Calculated properties

According to r²SCAN with HSE06 band edges, a lithium substitutional on zinc (LiZn) in AlNOZn [No. 26] (equilibrated with the crystal's decomposition phases) (remark: further charges may be stable) has a formation energy with Fermi level in mid gap of 1.74 eV.